DFT results

The reaction Zr* + 2 AlCl3(g) → [2 Al in Zr's place, with 2 Cl adsorbed]* + ZrCl4(g) at a top Zr atom (originally bonded to 6 O) on bare monoclinic ZrO2(-111) (1.33 nm² cell) was studied in RPBE//r2SCAN+rVV10 (remark: not checked against measurements), where its energy of reaction for the conversion equals -1.99 eV.